a Ga vacancy near the interface of HfO2 on GaAs(110), 3.3 Å into the GaAs from interface 2, the lower (110) face of GaAs against HfO2, at a site bonded to 4 As, Fermi level at the VBM of GaAs, against α-Ga
functional: HSE06
remark: one site in one model; a hybrid's energy for a metal is a doubtful reference; not checked against measurements
formation energy of the defect with charge q = 0: 3.68 eV
formation energy of the defect with charge q = -2: 4.15 eV
formation energy of the defect with charge q = -3: 4.80 eV

product complex of the vapor-phase ligand redistribution Hf(CH3O)2(CH3)2 + Al(CH3)3 → Hf(CH3O)(CH3)3 + Al(CH3O)(CH3)2, multiplicity: singlet
functional: ωB97X-D3(BJ)
S − ΣS(free reactants) at 298 K, 1 bar: -189.8 J/(mol K)
O···Al separation in the additional bonding contact between the reactants: 1.84 Å
MBO of the extra O–Al bond between the two reactants: 0.60
overall charge on the first reactant's atoms by Hirshfeld (stockholder) partitioning: 0.16 e

inward diffusion of H at the Al-terminated γ-TiAl(110) surface, indices of the four-atom cell, 1.5 H atoms/nm², from its most stable site up to 2.15 Å deep to that 2.15 to 5 Å deep
functional: BEEF-vdW on rescaled rev-vdW-DF2 geometries
remark: not checked against measurements
overall barrier height excluding zero-point energy: 0.46 eV

amorphous In-Zn mixed oxide with a molar In-to-Zn ratio of 5:1, metal atom (of those within 4 Å) whose 1s level changes most at an O vacancy (charge +2)
functional: r²SCAN ΔSCF
remark: not checked against measurements; a learned potential made the glass; some sites aren't minima in HSE06; some sites include a lasting rearrangement of the glass
1σ scatter in ΔE_B(In 3d) over 28 sites where the atom is In: 0.27 eV

an O vacancy with added F near the interface of Al2O3 on As-terminated In0.5Ga0.5As(001), 2.8 Å into the amorphous Al2O3 from interface 1, the upper As-terminated (001) face of In0.5Ga0.5As against Al2O3
functional: r²SCAN
remark: one site in one model; not checked against measurements
E_bind(F) referenced to F interstitial 4.9 Å deep in a-Al2O3, E_F = E_V of In0.5Ga0.5As, positive for binding: 1.74 eV
binding energy of F relative to an interstitial F 4.9 Å into the amorphous Al2O3, E_F at the In0.5Ga0.5As midgap (positive = bound): 1.55 eV
binding energy of F referenced to interstitial F (4.9 Å into the amorphous Al2O3), Fermi energy at the CBM of In0.5Ga0.5As, positive = bound: 1.36 eV

O/Mo(110) (2×1), θ = 0.5 ML, threefold-hollow adsorption, recoil ejection of Mo from the surface, outward normal kick, Mo site with 10 Mo-Mo and 2 Mo-O bonds to the surface, 1.12 Å down from the uppermost atom, 1.12 nm² surface cell at 0 K
functional: r²SCAN molecular dynamics
remark: this method missed its lab check on differences between elements' cohesive energies; it probably has to squeeze past another atom; from the kinematics of one elastic head-on hit from behind, so not a sputtering threshold
min. He ion impact energy for threshold recoil: 75.1 eV
min. Ne ion impact energy for threshold recoil: 20.1 eV
min. Ar ion impact energy for threshold recoil: 13.9 eV
min. Kr ion impact energy for threshold recoil: 11.6 eV
min. Xe ion impact energy for threshold recoil: 11.8 eV
critical electron-beam energy for recoil ejection: 371 keV

gaseous Hf(SiCl3)(NMe2)3⁻, doublet, anion of: tris(dimethylamido)(trichlorosilyl)hafnium
functional: ωB97X-D3(BJ)
∠(N–Hf–Si)_max: 116 deg

amorphous multicomponent oxide with In, Ga and Zn cations in a mole ratio of 1:3:2, O atom (bonded to 2 In, 1 Ga and 1 Zn; 3.12 Å from the defect) at interstitial H (charge -1; as H on metal; nearest metals Zn at 1.8 Å, In at 2.0 Å, Zn at 2.0 Å, Ga at 3.1 Å and Zn at 3.6 Å)
functional: LAK on r²SCAN geometries
remark: such values missed their lab check; a learned potential made the glass; usually not the lowest form at this charge; includes a lasting rearrangement of the glass
NQCC C_Q for ¹⁷O: 2.42 MHz

zinc blende SiGe, Co-on-Si substitution, an ordered alloy, charge 0, spin 1/2, about C3v symmetry, nucleus: Si with 4 Ge at 2.39 to 2.40 Å, 3.92 Å from the atom with the most spin, mean of 3 alike
functional: DD-PBE0 on HSE06 geometries
remark: may be spin-contaminated; the isotropic part lacks core polarization
isotropic HFCC of ²⁹Si: -7.19 MHz
anisotropic ²⁹Si hyperfine constant b (A∥ = a + 2b): 0.31 MHz

amorphous In-Zn oxide (In:Zn = 2:1), In atom (neighbours O at 2.06, 2.10, 2.16 and 2.20 Å; H at 1.92 Å; nearest metal Zn at 2.93 Å; 1.92 Å from the defect) at an O vacancy holding one H (charge +1; as H on metal; the missing O was bonded to 3 In and 1 Zn; nearest metals In at 2.1 Å, Zn at 2.4 Å, In at 2.6 Å, In at 2.7 Å and In at 3.0 Å)
functional: r²SCAN
remark: such values missed their lab check, which had only other elements; a learned potential made the glass; includes a lasting rearrangement of the glass
¹¹⁵In nuclear quadrupole coupling constant (C_Q): -179 MHz
asymmetry η_Q of the quadrupole coupling tensor: 0.79

a Si vacancy near the interface of Si3N4 on Si(001), 9.3 Å into the Si from interface 1, at a site bonded to 4 Si, Fermi level at the VBM of Si, against Si
functional: r²SCAN
remark: one site in one model; a nearby site is lower; a lower state of another sort isn't counted; not checked against measurements
formation energy of the defect with charge q = 0: 3.94 eV

amorphous In-Ga oxide (In:Ga = 1:5), O atom (of those within 4 Å) whose 1s level changes most at an O vacancy (charge +2)
functional: LAK with a full core hole on r²SCAN geometries
remark: such values missed their lab check; a learned potential made the glass; some sites aren't minima in HSE06; most sites include a lasting rearrangement of the glass
spectral center of mass of the oxygen K-edge XAS within 528–548 eV, after 1 eV broadening and alignment to the measured ZnO peak, mean over the 4 oxygen sites 2-fold coordinated by gallium: 538.39 eV
spectral center of mass of the oxygen K-edge XAS within 528–548 eV, after 1 eV broadening and alignment to the measured ZnO peak, mean over the 20 oxygen sites 3-fold coordinated by gallium: 538.63 eV
site-averaged O K-edge NEXAFS centroid for the 4 atoms with a first coordination shell of 2 In and 2 Ga (528–548 eV window, 1 eV broadening, calibrated to the experimental peak position of ZnO): 538.45 eV
site-averaged O K-edge NEXAFS centroid for the 6 atoms with a first coordination shell of 1 In and 2 Ga (528–548 eV window, 1 eV broadening, calibrated to the experimental peak position of ZnO): 538.61 eV
E_onset(defect) − E_onset(defect-free) for the O K edge of the same atom, averaged over 38 sites: -0.11 eV
defect-induced shift of the O K-edge XAS onset for the same atom (lowest of 38 sites): -2.09 eV

bare amorphous Al2O3, etch step *AlBr2 + HBr(g) → *AlBr2-Br + H (on 1 Br) (HBr splitting its H-Br bond; once the site has reacted with 2 HBr), at a site with one Al that starts bonded to O at 1.70, O at 1.78, O at 1.83 and Br at 2.29 Å, 1.11 nm² cell
functional: r²SCAN+rVV10
remark: one patch of a glass that a learned potential made; the path only exchanges a proton, and ends with the molecule whole; the reference surface relaxed to a lower form; the site starts with other ligands than the equation's; charges from the smooth valence density
total Bader charge of the gas-derived atoms at the transition state: -0.20 e

Ni2Al3 (P-3m1, No. 164), O at a vacancy of Ni near Ni on Al's site, replacing a single Al atom at Wyckoff position 2d
functional: r²SCAN
remark: not checked against measurements
formation energy relative to that of interstitial O next to a vacancy of Al, vacancy on the 2d Al site: -0.62 eV

uncovered, distorted (100) face of TaN in its cubic phase, C atom (bonded to H and 2 C, and to Ta of the surface; C-C 1.45 to 1.46 Å, C-surface Ta 2.36 Å; one of 2 alike) of intact adsorbed CoCp2, areal coverage of 0.65 per square nanometer
functional: RPBE ΔSCF on r²SCAN+rVV10 geometries
remark: not checked against measurements; the thin slab distorts; the surface is metastable, as it has a lower form; partly dissociated, with a bond stretched by over 18%; the slab is probably too thin, so it may be 0.4 eV off
XPS chemical shift of C 1s vs. C bonded to 4 H in CH4(g) (adsorbate-free surface work function added): -3.60 eV

non-crystalline Al2O3 layer over a non-crystalline InGaZn4O7 underlayer, O atom (bonded to 3 Al at 1.73 to 1.89 Å; 3.0 Å from the defect's centre; 3.8 Å into the amorphous Al2O3 from the interface) at an O vacancy with 2 N in place of 2 O beside it (charge +3; spin moment 1 μB; 0.8 Å into the amorphous Al2O3 from the interface) in a stack
functional: HSE06
remark: one small model of the interface; includes a wider rearrangement of the stack; atoms move off their sites
oxygen partial atomic charge (IAO scheme, ground state): -0.90 e

O interstitial near the m-HfO2(001)/a-SiO2 interface, site in a-SiO2 at 5.5 Å from interface no. 1, bound to 1 O in the +2 state and to 2 Si in the -2 state
functional: TASK
remark: one site in one model; includes a wider rearrangement of the stack; the defect moves or rebonds away from this site; not converged with the cell's size; its depth differs with its charge; the same calculation in HSE06 missed its lab check
U_eff (q = -1): -3.37 eV

amorphous In-Ga mixed oxide with a molar In-to-Ga ratio of 2:1, O atom (neighbours Ga at 1.84 Å (which has 4 O), In at 2.19 Å (5 O), In at 2.44 Å (5 O), In at 2.44 Å (6 O); 2.33 Å from the defect) at an O vacancy (charge 0; the missing O was bonded to 2 In and 2 Ga; nearest metals Ga at 1.6 Å, In at 2.1 Å, Ga at 2.2 Å, In at 2.4 Å and Ga at 3.4 Å), 1 eV line broadening, absolute energy scale set by the measured peak of ZnO
functional: r²SCAN with a full core hole
remark: not checked against measurements; a learned potential made the glass; the structure isn't a minimum in HSE06
σ_peak (O K-edge absorption, 1st of 3 peaks): 0.93 Mb
σ_abs at O K-edge peak 2 of 3: 0.88 Mb
O K-edge XANES peak cross-section (peak 3 of 3): 0.41 Mb

nitrided SiO2 on the 4H-SiC{0001} faces, Si atom (bonded to 3 O at 1.61 to 1.66 Å and 1 Si at 2.48 Å; 1.3 Å from the defect's centre; 4.0 Å into the amorphous SiO2 from the interface at the C face (000-1) of 4H-SiC) at an O vacancy (charge 0; 4.3 Å into the amorphous SiO2 from the interface at the C face (000-1) of 4H-SiC) in a stack
functional: HSE06
remark: one small model of the interface
silicon partial atomic charge (IAO scheme, ground state): 1.37 e

aqueous conversion of [Ge(C6H4O2)(H2O)] (trigonal pyramidal, singlet, ligand bound by 2 phenolic O) to [Ge(C6H4O2)(H2O)2] (seesaw, singlet, ligand bound by 2 phenolic O), balanced by liquid water; ligand, in any protonation state: catecholate
functional: PBE0-D3(BJ)/SMD//B3LYP-D4 with no outer waters
remark: not checked against measurements
standard Gibbs free energy change at 25 °C: 11.2 kJ/mol

the reaction SiH(CH3)3* → Si(CH3)3* + H* on Ru(0001) precovered with 11.8 F per nm², 1.02 nm² cell
functional: RPBE//rev-vdW-DF2
remark: the barrier may be too high, as the path starts above the reactants' lowest state; the reactant is unbound in this method, so this means little
transition-state energy relative to the adsorbed reactant: 1.66 eV

AlH(CH3)Cl on the (101) face of Al/Cu-terminated θ-CuAl2
functional: detailed balance with unit sticking on r²SCAN+rVV10//rev-vdW-DF2
remark: the same calculation in rev-vdW-DF2 missed its lab check on binding energies
log10 k_des (s⁻¹) at 200 °C: 0.7
log10 k_des (s⁻¹) at 300 °C: 3.6
log10 k_des (s⁻¹) at 400 °C: 5.6

amorphous multicomponent oxide with In, Ga and Zn cations in a mole ratio of 3:2:1, Zn atom (bonded to 4 O; 2.10 Å from the defect) at an O vacancy (charge +2; the missing O was bonded to 1 In, 1 Ga and 1 Zn; nearest metals Ga at 2.1 Å, Zn at 2.1 Å, In at 2.2 Å, Ga at 3.1 Å and Ga at 3.3 Å)
functional: r²SCAN
remark: not checked against measurements; a learned potential made the glass; without the cell's charged background, about 0.2 eV higher per unit of positive charge; with the core hole its sign may differ
initial-state ΔBE(Zn 1s) vs. the Zn mean in the defect-free film: 0.88 eV
initial-state Zn 1s core-level binding energy shift relative to the same atom in the defect-free structure: 0.57 eV

reconstructed clean β-Si3N4(0001), one impact of a neutral 50 eV Ar atom, θ = 0° from the surface normal, impact parameter b = 1.78 Å (N, depth 0.8 Å) and 0.46 Å (Si, depth 1.9 Å), T_slab = 0 K, depth = 0 at the topmost host atom, negative above
functional: r²SCAN molecular dynamics
remark: one trajectory, not a mean
increase in potential energy at t = 0.8 fs: -0.03 eV
increase in potential energy at t = 5 fs: 0.11 eV
increase in potential energy at t = 9.2 fs: 1.05 eV
increase in potential energy at t = 13.5 fs: 4.52 eV
increase in potential energy at t = 18.1 fs: 15.93 eV
increase in potential energy at t = 20.3 fs: 24.30 eV

IGZO (P2/m, No. 10), Mg–N complex (Mg_Zn–N_O), ordered cation arrangement, at the O site with 2 Ga and 2 Zn nearest neighbours, mean distance 2.03 Å, net magnetization 1 μB in charge state +2 and 0 μB in charge state +1, metastable structure in charge state +2
functional: HISS
remark: one charge is never the lowest (negative U); the pair isn't bound at some charges; from an extrapolated curve; such barriers missed their lab check, and real ones can be far lower
classical thermal barrier for hole capture from the 1D configuration-coordinate model, starting charge state +1: 0.00 eV

α-quartz SiO2(0001) with 9.7 geminal SiOH/nm², band of the Si-O stretch of OH bonded to Si (the lower in wavenumber of 2 such; one mode per cell), supercell cross-section 1.4 nm²
functional: r²SCAN+rVV10
remark: not checked against measurements; less sure, as it couples to atoms that were held
infrared intensity per cell for polarization perpendicular to the surface: 430 km/mol

cubic yttrium oxide (Ia-3, No. 206), Hf–H complex (Hf_Y–H_i), charge 0, on the Y site with 6 O at 2.28 Å, atom: Y with 6 O at 2.23 to 2.43 Å and 1 H at 2.28 Å, 2.3 Å from the defect
functional: r²SCAN
Y Bader charge q (ground state): 2.20 e
Y Bader charge variation ΔQ with respect to the perfect lattice: 0.00 e

Ir(111), with a quarter layer of O in fcc hollows (2×2), surface Ir atom (bonded to 9 Ir, and to P of the adsorbate; 1.0 Å below the adsorbate-free surface's top heavy atom) beside intact adsorbed PCl3, coverage 0.98 per nm²
functional: RPBE ΔSCF on r²SCAN+rVV10 geometries
remark: its lab check passed, but had no case like this; at best metastable, as a reacted form is lower
Ir 4f7/2 BE (vs. E_F, one-point calibration to experiment): 60.66 eV
Ir 4f7/2 relative binding energy (substrate line set to zero): -0.15 eV

bare anatase TiO2(101), O atom (bonded to N) of intact adsorbed N2O, coverage 0.86 per nm²
functional: r²SCAN ΔSCF on r²SCAN+rVV10 geometries
initial-state contribution to the O 1s core-level shift relative to the substrate peak: 2.94 eV

W(CO)6 adsorption complex on clean Ni(111), coverage 1.20 per nm², reacted: split into WC4O4 (on Ni) and 2 × CO (on Ni), 2 W-C bonds opened and 2 W-O bonds formed
functional: r²SCAN+rVV10
remark: this method missed its lab check; other products may be lower
reaction energy for chemisorption from the gas, with reaction at the surface (negative = exothermic): -3.13 eV

an N dangling bond (backed by two Si) with added F near the interface of Si3N4 on the polar faces of GaN, 5.4 Å into the amorphous Si3N4 from interface 1, the Ga face, (0001), of GaN against Si3N4
functional: HSE06
remark: one site in one model
net spin magnetic moment in charge state 0: 0.00 μB
closest-neighbor bond length of the F atom, to N, charge state 0: 1.421 Å
IAO charge on the fluorine atom (q = 0): -0.23 e

MgZn7Se8 (F-43m, No. 216), interstitial C atom, ordered phase of the alloy
functional: r²SCAN with HSE06 band edges
remark: a lower state may be missing; the host's gap may be too narrow
(+2/+1) charge transition level above the VBM: 0.43 eV
(+2/+1) charge transition level below the CBM: 2.06 eV
(+1/0) charge transition level above the VBM: 1.01 eV
(+1/0) charge transition level below the CBM: 1.48 eV
(0/-1) charge transition level above the VBM: 1.99 eV
(0/-1) charge transition level below the CBM: 0.51 eV